Simulation summary

θ-Al₂O₃, Hf_Al-Mg_Al complex, charge -1, spin 1/2, on the Al site with 6 O at a mean 1.93 Å and the Al site with 6 O at a mean 1.93 Å, about C1 symmetry, nucleus: Al with 4 O at 1.75 to 1.80 Å, 3.01 Å from the atom with the most spin by HSE (remark: the isotropic part lacks core polarization) -> isotropic component of the aluminum-27 hyperfine interaction 15.4 MHz, b(²⁷Al) = (A_∥ − A_iso)/2 5.98 MHz
wurtzite AlN (P63mc), Mg on Al's site next to Sc on Al's site, charge 0, spin 1/2, about Cs symmetry, nucleus: Al with 4 N at 1.89 to 1.90 Å, 2.86 Å from the atom with the most spin by r2SCAN on HSE06 geometries (remark: the isotropic part lacks core polarization) -> isotropic component of the aluminum-27 hyperfine interaction 6.28 MHz, b(²⁷Al) = (A_∥ − A_iso)/2 0.39 MHz